{"formula": "V_Mo–H_ad complex (V = vanadium) in free-standing ML 2H-MoSe2", "xc": "r2SCAN+rVV10", "remark": "the same atoms are lower as another defect; such values missed their lab check", "(+1/0) CTL above the VBM [eV]": -0.24, "(+1/0) CTL below the CBM [eV]": 1.81, "charge-state transition energy E(+1/0) on the absolute vacuum scale [eV]": -5.82, "(0/-1) CTL above the VBM [eV]": 1.63, "(0/-1) CTL below the CBM [eV]": -0.06, "charge-state transition energy E(0/-1) on the absolute vacuum scale [eV]": -3.95}
{"formula": "4H-carborundum", "sg": "P63mc, no. 186", "case": "interstitial Cu", "xc": "DD-RSH-CAM + a hydrogenic model with r2SCAN's band mass", "remark": "a lower state may be missing; less sure for a partly filled d or f shell; this method missed its lab check", "(+1/0) CTL above the VBM [eV]": 3.29, "(+1/0) CTL below the CBM [eV]": 0.05}
{"formula": "beta-trisilicon tetranitride", "case": "Sr substituting for Si", "xc": "r2SCAN with HSE06 band edges + a polaron self-interaction correction", "remark": "the host's gap may be too narrow", "(-1/-2) CTL above the VBM [eV]": 2.63, "(-1/-2) CTL below the CBM [eV]": 3.14}
{"formula": "Ni_Se defect in a free-standing 2H-WSe2 monolayer", "xc": "HSE06", "remark": "such values missed their lab check", "(+1/0) CTL above the VBM [eV]": 0.25, "(+1/0) CTL below the CBM [eV]": 1.83, "charge-state transition energy E(+1/0) on the absolute vacuum scale [eV]": -5.22, "(0/-1) CTL above the VBM [eV]": 1.72, "(0/-1) CTL below the CBM [eV]": 0.36, "charge-state transition energy E(0/-1) on the absolute vacuum scale [eV]": -3.76}
{"formula": "HfZrO4", "sg": "Cmmm", "case": "Bi on Zr's site", "xc": "G0W0@r2SCAN + r2SCAN relaxation energies", "remark": "spin-orbit coupling matters here, and is left out; the host's gap may be too narrow; not converged with the cell's size; not checked against measurements", "(+1/-1) CTL above the VBM [eV]": 1.99}
{"formula": "aluminium antimonide", "case": "Ti substituting for Al", "xc": "G0W0@r2SCAN + r2SCAN+rVV10 relaxation energies", "remark": "spin-orbit coupling matters here, and is left out; less sure for a partly filled d or f shell; not converged with the cell's size; not checked against measurements", "(+1/0) CTL above the VBM [eV]": 0.71}
{"formula": "A-type lanthanum(III) oxide", "case": "Zn substituting for La, N↑ − N↓ equivalent to 1 μB at q = -2 and 0 μB at q = -3", "xc": "HISS", "remark": "one charge is never the lowest (negative U); this method missed its lab check", "(-2/-3) CTL above the VBM [eV]": 4.99, "(-2/-3) CTL below the CBM [eV]": 0.90}
{"formula": "Au_Se point defect in suspended monolayer 1T-PtSe2", "xc": "rev-vdW-DF2", "remark": "such values missed their lab check", "(+1/0) CTL above the VBM [eV]": 0.72, "(+1/0) CTL below the CBM [eV]": 0.58, "charge-state transition energy E(+1/0) on the absolute vacuum scale [eV]": -5.14, "(0/-1) CTL above the VBM [eV]": 1.45, "(0/-1) CTL below the CBM [eV]": -0.15, "charge-state transition energy E(0/-1) on the absolute vacuum scale [eV]": -4.41}
{"formula": "2H-tungsten(IV) sulfide", "sg": "P63/mmc, no. 194", "case": "I substituting for S", "xc": "DD-RSH-CAM", "remark": "a charge may not be stable; this method missed its lab check", "(0/-1) CTL above the VBM [eV]": 1.53, "(0/-1) CTL below the CBM [eV]": 0.09}
{"formula": "α-aluminium oxide", "sg": "R-3c, no. 167", "case": "Sc substituting for Al", "xc": "DD-RSH-CAM", "remark": "less sure for a partly filled d or f shell; the host's gap may be too wide", "(0/-1) CTL above the VBM [eV]": 8.99, "(0/-1) CTL below the CBM [eV]": 0.99, "(-1/-2) CTL above the VBM [eV]": 9.62, "(-1/-2) CTL below the CBM [eV]": 0.36}
{"formula": "CH on Te's site in free-standing monolayer GaTe", "xc": "dielectric-dependent range-separated hybrid r2SCAN", "remark": "such values missed their lab check", "(0/-1) CTL above the VBM [eV]": 0.85, "(0/-1) CTL below the CBM [eV]": 1.99, "charge-state transition energy E(0/-1) on the absolute vacuum scale [eV]": -5.24}
{"formula": "low quartz (silicon(IV) oxide)", "case": "pair made of F substituting for O and P substituting for Si, ground-state configuration in each charge state", "xc": "HSE06", "remark": "not checked against measurements", "(0/-2) CTL above the VBM [eV]": 7.40}